Calculated properties

compound	case	method	remark	¹⁷O quadrupole coupling constant (C_Q) [MHz]
InGaZnO<sub>4</sub> with an amorphous structure	O atom (bonded to 3 In and 1 Zn; 2.95 Å from the defect) at an O vacancy holding one H (charge -1; as H on metal; the missing O was bonded to 1 In, 1 Ga and 1 Zn; nearest metals Zn at 2.0 Å, In at 2.1 Å, Ga at 2.2 Å, Ga at 2.6 Å and Ga at 2.9 Å)	HSE06 on r²SCAN geometries	such values missed their lab check; a learned potential made the glass; it may ionize in a larger cell; metals trap two of the electrons, and in HSE06 such forms are almost never as stable as charge +1; the sign means little, as η is near 1	-2.53